formula  space group  system  theory  remark  donor level (0/1+) above E_v [eV]  rate of change with pressure of E_T − E_V for the (+1/0) level [meV/GPa]  d(E_C − E_T)/dp, +1/0 level [meV/GPa]
3C-SiC  No. 216  Pt on the Si site, energetically preferred configuration in each charge state  DD-r²SCAN  the spin is unsure; not checked against measurements  1.35  5  -7